Calculated properties

| formula | symmetry | case | functional | remark | result |
|---|---|---|---|---|---|
| Sn4CGe3 | P-4m2 | - | DFT-PBEsol | metallic, and in good metals electrons carry most of the heat; the lattice part leaves out scattering by electrons, so may be too high | lowest zone-center optical phonon frequency (negative if imaginary) 41.43 cm-1; lattice thermal conductivity at 300 K, averaged over x, y and z 13.05 W/mK; in-plane (⊥ c) lattice thermal conductivity at 300 K 14.31 W/mK; phonon thermal conductivity along the c-axis at 300 K 10.54 W/mK; orientation-averaged phonon thermal conductivity at 300 K for isotopically pure material 13.92 W/mK |
| MgScIrPb | F-43m | - | PET-OMat-S (machine-learned potential) | - | lowest zone-center optical phonon frequency (negative if imaginary) 92.68 cm-1 |
| Ga3AlN3Sb | Cm | -2.4% biaxial strain in the (001) plane | PET-OMat-S (machine-learned potential) | - | strain energy 8.923 meV atom⁻¹; mean biaxial stress (tension positive) -4.027 GPa |
| GaSc4N5 | I4/m | lattice fixed to that of Sc4InN5 | HISS+SOC | - | theoretical band gap 2.23 eV |
| Pt3Ba | R-3m | - | vdW-DF-cx | - | ΔE_f -0.56 eV atom⁻¹ |
| V3Al | P4/mmm | - | LAK | - | DOS near E_F (about ±0.2 eV) 0.674 states/eV per atom; average Fermi velocity 3.046 10⁵ m/s |
| PdV2BaO8 | P-3 | - | SevenNet-l3i5 (machine-learned potential) | - | stiffness matrix element C44 28.42 GPa; ν (Hill average) 0.190; longitudinal sound velocity v_l (polycrystalline) 3.758 km s⁻¹; polycrystalline shear wave velocity 2.324 km s⁻¹; Debye temperature Θ_D from the average sound velocity 306.7 K |
| SnMn2ZnO6 | R3 | - | DFT (LDA) | - | magnetic moment 0.79 μ_B/atom |
| MoTi2Si2 | C2/m | - | DFT-HSE06 | - | atomic volume 14.6 Å^3/atom |
| Sb3AlN3P | P3m1 | - | DFT-PBEsol | doubtful: two programs disagree under PBEsol | atomic volume 19.3 Å^3/atom |
| PbOsVLi | F-43m | - | vdW-DF-cx | - | bulk modulus B 166 GPa |
| AgFr2AsCl6 | Fm-3m | - | DFT-HSE06 | - | theoretical smallest direct gap 3.270 eV |
| InHgBr | F-43m | lattice fixed to that of HgInI | DFT-HSE06 | - | theoretical smallest direct gap 3.014 eV |
| Y2NO | C2/m | - | DFT-HSE06 | - | atomic volume 14.1 Å^3/atom |
| MoTiGe | I4/mmm | - | DFT-PBEsol | - | atomic volume 15.7 Å^3/atom |
| Zn2Zr3Hf | P4mm | - | DFT-r2SCAN | - | ρ 7.990 g/cm3; average nearest-neighbor distance 2.911 Å; cell length a 3.273 Å; cell parameter along the c axis 11.31 Å; mean Zn-site bond distance (CN = 12) 3.034 Å |